Calculated properties

At the PBE0-D4//rev-vdW-DF2 level, gaseous Ga2(OtBu)6 in the saturated vapor over solid Ga2(OtBu)6 (molecular crystal, space group P-1, 1 formula unit per primitive cell, hypothetical packing copied from the In analogue, an ordered model of a disordered crystal) (remark: the same calculation in rev-vdW-DF2 missed its lab check on differences between like compounds; melting and decomposition are ignored; this method overstates metal-organics' vapor pressures, on average over tenfold) shows a gas-phase mole fraction at the 1 Torr saturation temperature of 1.

According to LAK + Boltzmann transport with a constant relaxation time, orthorhombic Y3Zn11 [Immm, orthorhombic] (relaxed using the r2SCAN functional, a the shortest axis and c the longest) (remark: the same calculation in r2SCAN missed its lab check on Hall coefficients for a constant mean free path; a component's sign depends on the scattering that is assumed) has an ordinary low-field Hall coefficient RH for B ∥ a at 295 K (negative for electrons) of 1.62 ×10⁻¹⁰ m³/C, an ordinary Hall coefficient R0 at 295 K in a weak field parallel to b (negative for electron-like carriers) of -0.524 ×10⁻¹⁰ m³/C, a weak-field ordinary Hall constant at 295 K for a c-axis field (positive if hole-like) of 1.80 ×10⁻¹⁰ m³/C and a 295 K ordinary Hall coeff. (low field, avg. over directions, − for electrons, + for holes) of 0.967 ×10⁻¹⁰ m³/C.

According to ωB97M-V//ωB97X-D3(BJ), the gas-phase ion-pair formation e⁻ + BF3(SMe2) → BF3⁻ + Me2S⁺ + e⁻ (remark: not checked against measurements) has a thermochemical onset at 0 K of 9.57 eV.

According to r²SCAN + harmonic transition-state theory, Cl migration by the interstitial mechanism in Mo [Im-3m] (under 1 bar each of HCl and H2, as if the solution stayed dilute and no compound formed) (remark: not checked against measurements) has a common logarithm of the permeability coefficient in atoms per metre per second at 100 °C of -81.8, a common logarithm of the permeability coefficient in atoms per metre per second at 400 °C of -37.8 and a common logarithm of the permeability coefficient in atoms per metre per second at 800 °C of -17.3.

According to LAK on r²SCAN geometries, the 4H polytype of SiC (P6₃mc) with tin substituted for 2.78% of its carbon atoms (1.3×10²¹ dopants per cm³) (ordered array of neutral impurities on hexagonal (h) sites, 4 nearest-neighbor Si, pure host's r2SCAN lattice, local symmetry 3m, spin-orbit coupling neglected) (remark: not checked against measurements; another form is close in energy, and other methods may prefer it) has a number of free charge carriers in the host bands per impurity atom of 0.00.

At the transition-state theory on rev-vdW-DF2//r²SCAN+rVV10 level, the reaction EtOH → OEt* + H* (by O-H scission; EtOH = ethanol) on amorphous MoO3 with 4.1 OH/nm² (model of the native oxide on Mo) (1.46 nm² slab cell, gas phase at 10 Pa) (remark: this method missed its lab check on sticking probabilities; a lower path may exist; one patch of a glass that a learned potential made; the product can fall back, so it assumes a further step that takes 1 s; with estimated vibrations) shows a log10 of the net turnover frequency in s⁻¹ at 150 °C, neglecting competing reactions of -5.0, a log10 of the net turnover frequency in s⁻¹ at 250 °C, neglecting competing reactions of -6.6, a log10 of the net turnover frequency in s⁻¹ at 350 °C, neglecting competing reactions of -7.7 and a log10 of the net turnover frequency in s⁻¹ at 450 °C, neglecting competing reactions of -8.5.

According to r²SCAN, an O atom (bonded to 2 In, 1 Ga and 1 Zn; 2.69 Å from the defect) at an O vacancy (charge 0; the missing O was bonded to 2 In and 2 Zn; nearest metals In at 2.1 Å, In at 2.1 Å, Zn at 2.5 Å, Zn at 2.6 Å and Ga at 3.7 Å) in InGaZnO4 (amorphous, low density, 5.24 g/cm³) (remark: not checked against measurements; a learned potential made the glass; includes a lasting rearrangement of the glass; with the core hole its sign may differ) has an O 1s BE shift (initial state only) vs. mean O BE of the defect-free film of 1.03 eV and an initial-state O 1s core-level binding energy shift relative to the same atom in the defect-free structure of -0.12 eV.

According to rev-vdW-DF2, the band of the umbrella of SiH3 bonded to Si (one mode per cell) at the reacting site after the step Si2H6(g) → Si2H5* + H* (at an adatom and the nearest rest atom (bare Si and bare Si)) on clean Si(111)-2×2 with adatoms (computational cell 1.5 nm² in area) (remark: the product may have lower forms) has a harm. freq. of 837 cm^-1.

According to LAK on r²SCAN geometries, an O atom (bonded to 3 Ga at 1.90 to 2.05 Å) in amorphous Ga2O3 (quenched structure 3, no defects) (remark: such values missed their lab check; a learned potential made the glass) has a ¹⁷O quadrupolar coupling constant C_Q of 3.36 MHz.

According to HSE06 (relaxed in HSE06), a-InGaZnO (In:Ga:Zn = 3:1:1) with one O atom replaced by Cl (on O site, pre-defect bond distances 2.07 Å to Zn and 2.12/2.16/2.22 Å to In, EC − EF = 0, w.r.t. ½Cl2 and ½O2) (remark: a learned potential made the glass; not checked against measurements; one site in one model; the ion has left its site, so it's more like an interstitial near a neutral vacancy) has a formation energy of the defect in the -1 charge state of 4.12 eV.

At the transition-state theory on r²SCAN+rVV10 level, the reaction HfCl4 → HfCl3* + Cl* at a full inhibitor layer of butylphosphonic acid (bound by BuPO3H2 + OH* → PC4H10O3* + H2O; 5.6 per nm²) on Cu2O(100) with 5.6 bridging OH per nm² (a model of copper's native oxide) (1.43 nm² cell, gas at 10 Pa) (remark: not checked against measurements; a surface atom is drawn up, over an unknown barrier; from a constrained structure, not a true saddle; the final products' energy is unknown; with estimated vibrations) shows a log10 of the net turnover frequency in s⁻¹ at 150 °C, neglecting competing reactions of -67.3, a log10 of the net turnover frequency in s⁻¹ at 250 °C, neglecting competing reactions of -54.5 and a log10 of the net turnover frequency in s⁻¹ at 350 °C, neglecting competing reactions of -45.8.

At the RPBE-D3//r²SCAN+rVV10 level, acetic acid adsorbed on diamond(100)-(2×1), with one H on each dimer atom (coverage 0.99 per nm², intact) (remark: not checked against measurements) shows an adsorption energy E_ads (negative = exothermic) of -0.27 eV.

At the LAK on r²SCAN geometries level, an O atom (bonded to 3 In and 1 Zn; 2.95 Å from the defect) at an O vacancy holding two H (charge +2; as one H on metal and a hydroxyl; the missing O was bonded to 3 In and 1 Zn; nearest metals Zn at 2.1 Å, In at 2.1 Å, In at 2.2 Å, In at 2.7 Å and Zn at 2.8 Å) in amorphous In-Zn oxide (In:Zn = 1:3) (remark: such values missed their lab check; a learned potential made the glass) shows a ¹⁷O quadrupolar coupling constant C_Q of -3.92 MHz.

According to scalar-relativistic r²SCAN, an isolated Sc⁰–Ti⁰ atom pair (most stable electronic state found within the spin-unrestricted approach) has a number of spin-up minus spin-down electrons with the atoms 0.5 Å apart of 1, a number of spin-up minus spin-down electrons with the atoms 0.6 Å apart of 1, a number of spin-up minus spin-down electrons with the atoms 0.7 Å apart of 1, a number of spin-up minus spin-down electrons with the atoms 0.8 Å apart of 1, a number of spin-up minus spin-down electrons with the atoms 0.9 Å apart of 1 and a number of spin-up minus spin-down electrons with the atoms 1 Å apart of 3.

According to scalar-relativistic r²SCAN, an isolated pair of neutral Ca and Fe atoms (lowest electronic state found, head-on collision, by centre-of-mass energy) (remark: not checked against measurements) has a minimum approach distance at an energy of 1 eV of 1.702 Å, a minimum approach distance at an energy of 3 eV of 1.540 Å, a minimum approach distance at an energy of 10 eV of 1.345 Å, a minimum approach distance at an energy of 30 eV of 1.136 Å, a minimum approach distance at an energy of 100 eV of 0.892 Å and a minimum approach distance at an energy of 300 eV of 0.692 Å.

According to ωB97M-V//ωB97X-D3(BJ), the reactant complex of the gas-phase reaction Ru(chd)(CO)2 + C6H5OH → RuH(OC6H5)(chd)(CO)2 (singlet; second reactant: a molecular model of a phenolic hydroxyl; surface modeled: an oxidised carbon mask, or a resist; chd: 1,3-cyclohexadiene) (remark: not checked against measurements) has an enthalpy relative to the separated reactants at 298 K of -72.8 kJ/mol.

According to LAK on r²SCAN+rVV10 geometries, N-doped 2H-WS2 (P63/mmc) with 2.08% of S sites substituted (7.7×10²⁰ cm⁻³) (ordered uncharged dopants in a bulk layered crystal, r2SCAN+rVV10-optimized lattice of the undoped material, spin-orbit effects ignored) (remark: not checked against measurements) has a valence-band shift ΔEv relative to the undoped crystal, aligned at the host cores of 0.174 eV, a Bloch spectral weight of the VB edge of 83 %, a N character at the top of the valence band of 4.7 %, a CBM shift upon doping, with host-core alignment of 0.065 eV, a retained spectral weight at the conduction band minimum (CBM) of 94 % and a N character of the CBM of 0.3 %.

According to DFT-LDA, t-phase ZrO2 (space group P42/nmc) with 6.25 cation% Ti (polar-phase (001) in-plane lattice, ε∥ = -1%, this phase in its lowest-energy epitaxial orientation, single quasirandom Zr30Ti2O64 supercell) (remark: the same calculation in r2SCAN+rVV10 missed its lab check) has an energy above the polar Pca2_1 film of 8.4 meV per formula unit.

According to r²SCAN, the (43-73) twin interface in Ru (hcp) (remark: not checked against measurements; a lower structure may exist; may depend on the cell's size) has a work of separation of 5.16 J m-2.

According to r²SCAN, zincblende Al0.67Sc0.33N with 12.5% Ti and 4.17% charge-compensating vacancies on the cation sublattice (σ = 0, single SQS configuration, Al24Sc16Ti6N48) (remark: the same calculation in HSE06 missed its lab check) has a calculated bandgap (counting any defect levels) of 1.67 eV.

According to r²SCAN-D4//ωB97X-D3(BJ), the gas-phase dissociative electron attachment e⁻ + CF3CH2OH → CF3 + CH2OH⁻ (parent molecule: 2,2,2-trifluoroethanol) (remark: not checked against measurements) has a thermochemical onset at 0 K of 4.15 eV.

At the ωB97M-V//ωB97X-D3(BJ) level, gas-phase negative ion formation via e⁻ + HfF3Cl → HfF3 + Cl⁻ (remark: not checked against measurements) shows a thermochemical onset at 0 K of 1.75 eV.

According to r²SCAN-D4//ωB97X-D3(BJ), the gas-phase ion-pair formation e⁻ + AlF3(OMe2) → AlF2(OMe2)⁺ + F⁻ + e⁻ (remark: not checked against measurements) has a thermochemical onset at 0 K of 9.85 eV.

At the DFT-LDA level, an anatase TiO2 supercell of 8 formula units with 1 Ti replaced by Sc and 1 H added interstitially (lowest-energy ordering found, stress-free Cm structure, ideal anatase setting with a ≤ b, clamped single-domain response at 0 K) (remark: the same calculation in r2SCAN+rVV10 missed its lab check) shows an effective k value along a over ±1 MV/cm of 48.9, a P(1 MV/cm) − P(0) along a in the stiffer sense of 4.15 μC cm⁻², a stored energy density ∫E dP from 0 to 1 MV/cm along a, in the stiffer sense of 2.04 J/cm³, an induced dipole moment per unit volume along a at 1 MV/cm (softer bias polarity) of 4.33 μC cm⁻² and a dielectric energy density under 1 MV/cm applied in the more polarizable sense along a of 2.17 J/cm³.

At the PBEsol on r²SCAN geometries level, interstitial lithium (Li_{i}) diffusion in tetragonal WSi2 [I4/mmm, tetragonal] (remark: not checked against measurements; may not be converged with the cell's size) shows a formation energy of the highest transition state for Li migration, referenced to bulk Li of 5.78 eV.

At the HSE06 on r²SCAN geometries level, an O atom (bonded to 3 Zn; to 1 Ga and 3 Zn without the defect; 3.91 Å from the defect) at interstitial H (charge -1; as a hydroxyl; nearest metals Zn at 2.4 Å, Zn at 2.6 Å, Ga at 2.7 Å, In at 2.8 Å and In at 2.8 Å) in amorphous multicomponent oxide with In, Ga and Zn cations in a mole ratio of 4:2:3 (remark: such values missed their lab check; a learned potential made the glass; metals trap two of the electrons, and in HSE06 such forms are almost never as stable as charge +1) shows a ¹⁷O quadrupolar coupling constant C_Q of 4.18 MHz.

According to r²SCAN+rVV10, the reaction GeH3* → GeH2* + H* (decomposition of an adsorbed fragment; the group's H moves to a surface Si atom that is three or more bonds from its site, and its Ge atom bonds to a surface Si atom that is two bonds from its site) at the two atoms of one dimer (Ge-GeH3 and Ge-H) on otherwise bare Si(001)-(2×1) (slab model with a 2.36 nm² lateral cell) (remark: a bare dimer is flat rather than buckled in some state; a structure isn't fully relaxed) has a d(H–Si) at the TS (bond formed) of 1.67 Å, a d(Ge–Si) at the TS (bond formed) of 5.00 Å, a TS bond length of the Ge–H bond that is cleaved of 1.96 Å and a νi(TS), lower bound of 756 cm^-1.

According to RPBE//rev-vdW-DF2, the reaction Ir(EtCp)(chd)* → Ir(EtCp)* + chd* on Ir(211) precovered with 1.6 (EtCp) per nm² (1.82 nm² cell, chd: 1,3-cyclohexadiene) has an apparent activation energy relative to the gas-phase reactant of 1.66 eV.

At the RPBE//rev-vdW-DF2 level, MoCl(ads) + H(ads) → Mo(ads) + HCl(ads) on Si-terminated Mo5Si3(110) (remark: this method puts whole depositions too far uphill) shows a ΔE_rxn (species adsorbed separately) of 2.39 eV.

According to ωB97X-D3(BJ), the reactant complex of the gas-phase reaction CH3C(O)OH + SiF(OSiH3)3 → HF + Si(OSiH3)3(OC(O)(CH3)) (singlet; second reactant: a molecular model of a fluoride; surface modeled: silica) has a r_H–O (bond cleaved in the reaction) of 0.98 Å, a hydrogen-oxygen bond order from Mayer analysis for the bond that the reaction breaks of 0.94, a r_Si–F (bond cleaved in the reaction) of 1.61 Å, a silicon-fluorine bond order from Mayer analysis for the bond that the reaction breaks of 1.04, a d(H–F) for the bond formed by the reaction of 1.85 Å and a hydrogen-fluorine bond order from Mayer analysis for the bond that the reaction forms of 0.05.

At the unimolecular rate theory on ωB97M-V//PBE0-D3(BJ) level, gaseous CH3CH2OH (10 Pa in 100 Pa N2) (remark: this method missed its lab check on main-group rates) shows a log10 of the summed rate of all one-step unimolecular decomposition pathways in s⁻¹ at 100 °C of -24.5, a log10 of the summed rate of all one-step unimolecular decomposition pathways in s⁻¹ at 200 °C of -16.4, a log10 of the summed rate of all one-step unimolecular decomposition pathways in s⁻¹ at 300 °C of -11.2, a log10 of the summed rate of all one-step unimolecular decomposition pathways in s⁻¹ at 400 °C of -7.5 and a temperature at which the overall one-step unimolecular dissociation rate reaches 0.01 s⁻¹ of 630 °C.

According to PBEsol (partly with r²SCAN force constants) + T-matrix and Boltzmann transport, Ti on C's site in 4H-SiC [P63mc] (4H polytype, hexagonal (h) C site, charge +2, Ti relaxed off the site, like an interstitial beside a vacancy, no free-carrier scattering, 1e20 defects/cm³, averaged over directions) (remark: the same calculation in r2SCAN missed its lab check on dopants that give free carriers; from a small supercell, whose images affect the defect strongly) has a κL (300 K, defect mass perturbation only) of 258 W/(m K).